Calculated properties

## monoclinic CrCo3Ni (space group Cm)
PBEsol results
remark: doubtful
mixing energy relative to CrCo4 and CrNi4 in the I4/m structure: 3.223 meV/atom
Hill-averaged Poisson ratio: 0.261
longitudinal acoustic velocity (polycrystalline average): 6.688 km/s
transverse acoustic velocity vT in polycrystalline form: 3.802 km/s
elastic Debye temperature θD: 577.1 K

## CrCo2Ni2 (space group C2/m)
PBEsol results
remark: doubtful
mixing energy relative to CrCo4 and CrNi4 in the I4/m structure: 12.94 meV/atom
Hill-averaged Poisson ratio: 0.273
longitudinal acoustic velocity (polycrystalline average): 6.682 km/s
transverse acoustic velocity vT in polycrystalline form: 3.733 km/s
elastic Debye temperature θD: 566.8 K